First-principles data

| compound | functional | remark | result |
|---|---|---|---|
| amorphous As58Se42 | a learned potential | - | density 4.308 g/cm³; number density 33.855 atoms/nm³; mean coordination 2.590 |
| amorphous Si76Al24 oxynitride with 72% N | r²SCAN+rVV10 | a learned potential made the glass | density 2.958 g/cm³; Young's modulus 199.264 GPa; mean coordination of the cations 4.036; mean bond length 1.752 Å; formation energy -1.594 eV/atom |